aqueous-phase ligand substitution step [MoO₄]²⁻ + H₂O₂ ⇄ [MoO₃(O₂)]²⁻ + H₂O, ligand, in any protonation state: peroxide
functional: ωB97M-V/SMD//B3LYP-D4 with 12 explicit outer waters plus a DLPNO-CCSD(T) correction found without them
remark: not checked against measurements, and ωB97M-V/SMD's mean absolute error on binding constants is 1.8 log units
decimal logarithm of the equilibrium constant K at 25 °C: 1.9

amorphous SiO₂ surface with an OH density of 4.1 nm⁻², reaction O-H* + Ru(cymene)(chd) → O-Ru(chd)(cymene·H)* (Ru(cymene)(chd) = (1,3-cyclohexadiene)(p-cymene)ruthenium) at a full inhibitor layer of bis(dimethylamino)dimethylsilane (bound by SiMe2(NMe2)2 + H* → SiC4H12N* + C2H7N; 2.1 per nm²), less one molecule per cell,, 1.45 nm² supercell, gas pressure 10 Pa
functional: transition-state theory on HSE06-D3(BJ)//r2SCAN+rVV10
remark: not checked against measurements; one patch of a glass that a learned potential made; the reference layer relaxed to a lower form; the slab has a lower form; with estimated vibrations
log10 of the rate constant from the adsorbed state in s⁻¹ at 250 °C: -7.3

clean Si(001)-2×1 at an in-plane strain of −1.5%, reaction Bi (second layer) + Si (top layer) → Bi (top layer) + Si (second layer) (direct exchange between the top two layers; the two bonded atoms swap places directly, with no adatom or vacancy to help), 2.29 nm² surface cell
functional: transition-state theory on r2SCAN+rVV10
remark: not checked against measurements
lg(k/s⁻¹), intermediate → TS, at 400 °C: 9.1
lg(k/s⁻¹), intermediate → TS, at 600 °C: 10.1
lg(k/s⁻¹), intermediate → TS, at 800 °C: 10.7
lg(k/s⁻¹), intermediate → TS, at 1000 °C: 11.1

Ge_Si in δ-Ni₂Si(100) (Ni termination, depth 3.1 Å), lattice parameters b < a < c
functional: BEEF-vdW on rescaled rev-vdW-DF2 geometries
remark: the same calculation in rev-vdW-DF2 missed its lab check on pure metals
segregation energy relative to the equivalent site 3.5 Å below the surface (negative if this site is favored): 0.00 eV

CH₂OH(a) → HCHO(a) + H(a) on the Si-terminated (110) face of Mo₃Si
functional: rev-vdW-DF2
remark: this method missed its lab check
activation energy from the adsorbed reactant: 0.78 eV

cubic CoSi₂ (Fm-3m, no. 225), vanadium incorporated on the Si sublattice
functional: RPBE
remark: not checked against measurements
relative formation energy of V (most stable site = 0) under extreme Co-rich conditions, at which a native defect forms at no energy cost: 0.57 eV
relative formation energy of V (most stable site = 0) under extreme Si-rich conditions, at which a native defect forms at no energy cost: 1.02 eV
E_f − E_f,min for V sites at mid-range chemical potentials: 0.79 eV

reaction Ru(cymene)(chd)* + O* → Ru(cyclo[C(C(CH3)2)CHCHC(CH3)CHCH])(chd)* + OH* on Ru(10-11), chd: 1,3-cyclohexadiene, cymene: p-cymene
functional: rev-vdW-DF2
remark: this method missed its lab check
transition-state energy relative to the separately adsorbed reactants: 1.40 eV

rutile MgF₂, interstitial Cl atom (Clᵢ)
functional: G₀W₀@r2SCAN + r2SCAN relaxation energies
remark: a lower state may be missing; the guest may have taken a host atom's site; a charge may not be stable; an unsure finite-size correction; the carriers may be the host's own; the host's gap may be too narrow; not converged with the cell's size; not checked against measurements
transition level ε(3+/2+) measured from the VBM: 1.77 eV

aqueous-phase [CrO₂Cl(OH)], tetrahedral geometry, singlet state
functional: ωB97M-V/SMD//B3LYP-D4 with no outer waters
partial charge on Cr from IAO population analysis: 1.38 e
Cl ligand charge (IAO): -0.35 e
mean q_IAO per oxo ligand: -0.40 e
net IAO charge on coordinated hydroxide: -0.22 e
max q_IAO(H): 0.446 e

zinc-blende GaAs (F-43m), interstitial Au
functional: DFT (r2SCAN)
Bader charge of the Au atom in charge state +1: -0.35 e
Bader charge of the Au atom in charge state -1: -0.38 e

wurtzite BeO (P6₃mc, no. 186), As incorporated on the O sublattice (As_{O}), 1E20 defects/cc, defect charge -1, free-carrier scattering off
functional: r2SCAN + T-matrix and Boltzmann transport
remark: this method missed its lab check on dopants that give free carriers; the defect's scattering is probably a little low; the change in the bonds probably reaches beyond the atoms calculated
average phonon-defect scattering rate at 3 THz due to force-constant changes only: 0.85 ns⁻¹
average phonon-defect scattering rate at 4 THz due to force-constant changes only: 3.1 ns⁻¹
average phonon-defect scattering rate at 6 THz due to force-constant changes only: 22 ns⁻¹
average phonon-defect scattering rate at 8 THz due to force-constant changes only: 120 ns⁻¹
average phonon-defect scattering rate at 12 THz due to force-constant changes only: 130 ns⁻¹
average phonon-defect scattering rate at 16 THz due to force-constant changes only: 120 ns⁻¹

(0001)-oriented β-Si₃N₄ functionalized with OH (6.0 nm⁻²) and NH (6.0 nm⁻²), ordered monolayer of the silanetriol C18H40O3Si (O-H* + R-Si(OH)3 → O-Si(OH)2R* + H2O, R = octadecyl), 4 molecules/nm², 2 per cell
functional: rev-vdW-DF2
remark: the silanes aren't cross-linked
number of gauche defects in the tails: 0 per cell
mean number of surface anchoring bonds: 1 per molecule
bond length ⟨r(Si_mol–O_surf)⟩: 1.64 Å

the gas-phase abstraction MoI4 + SiH3 → MoI3 + SiH3I
functional: PW6B95-D3(BJ)//ωB97X-D3(BJ)
remark: the same calculation in ωB97M-V missed its lab check on activation energies
enthalpy of activation at 298 K relative to the separated reactants on the quartet path: -74.6 kJ mol⁻¹

gas-phase reaction cyclo[CH(CH2CH3)CH2CH2CH2CH2CH2] → cyclo[CH(CH2)CH2CH2CH2CH2CH2] + CH3
functional: CCSD(T)//PBE0-D3(BJ)
remark: not checked against measurements
ΔrH(298 K): 369.4 kJ mol⁻¹

cubic RuAl (Pm-3m, no. 221), freestanding 3.01-nm-thick (111)-oriented thin film, conduction along [1-21] at 300 K, 35 layers of atoms, each face ending in aluminum
functional: DFT (r2SCAN)
remark: not checked against measurements
ballistic electrical conductance per unit transverse length: 34.2 G₀/nm
Sharvin conductance per unit cross section GSh/A: 0.880 ×10¹⁵ S/m²
ballistic conductance per area normalized to the bulk value: 0.643
σ/σ_bulk (same constant τ): 0.415

amorphous InGaZnO₄ cooled from the melt at 3 K/ps, O atom (bonded to 1 In, 1 Ga and 1 Zn at 1.84 to 2.07 Å), undefected host, quenched structure no. 2
functional: r2SCAN with semicore states
remark: such values missed their lab check; a learned potential made the glass
¹⁷O C_Q: 4.33 MHz